Calculated properties

a Ga vacancy with added 2 H near the interface of Al2O3 on GaN(0001), 0.8 Å into the GaN from interface 1, the Ga face, (0001), of GaN against Al2O3 by r2SCAN meta-GGA (remark: one site in one model; one charge is only metastable; a broken-symmetry spin state; the same calculation in HSE06 missed its lab check) → ε(+1/0) − E_VBM, GaN -0.26 eV
three-N-backbonded Si dangling bond plus SH near the interface between Si3N4 and the polar faces of GaN, 1.0 Å into amorphous Si3N4 from interface 2 (N face, (000-1), of GaN) by r2SCAN meta-GGA (remark: one site in one model; a metastable level in HSE06; the glass itself may hold the carrier; a lower structure may be missing; the passivant also bonds to other atoms; a nearby site is lower; a lower state of another sort isn't counted; the same calculation in HSE06 missed its lab check) → ε(+1/0) − E_VBM, GaN 0.47 eV
gallium vacancy near the heterointerface of pseudomorphic Al0.25Ga0.75N grown on GaN(0001), interface 2: N-polar GaN(000-1) in contact with Al0.25Ga0.75N, site 1.0 Å into Al0.25Ga0.75N with 4 N neighbours by HISS (remark: one site in one model; the same calculation in HSE06 missed its lab check) → ε(0/-1) − E_VBM, GaN 1.59 eV, ε(-1/-2) − E_VBM, GaN 2.19 eV, ε(-2/-3) − E_VBM, GaN 2.61 eV
near-interfacial oxygen vacancy in the Al2SiO5/GaN(0001) system, amorphous Al2SiO5 on GaN(000-1) (N face), interface no. 2, 4.8 Å from the interface into the Al2SiO5, site with 3 Al nearest neighbours by HSE06 hybrid DFT (remark: one site in one model; one charge is only metastable; the glass itself may hold the carrier; includes a wider rearrangement of the stack; not converged with the cell's size; a lower structure may be missing; this method missed its lab check) → ε(+2/0) − E_VBM, GaN 4.06 eV, conduction band minimum of GaN minus the (+2/0) charge transition level -0.85 eV, (+2/0) charge transition level above the VBM of amorphous Al2SiO5 4.93 eV, thermodynamic transition level (+2/0), energy below the conduction band minimum of amorphous Al2SiO5 0.78 eV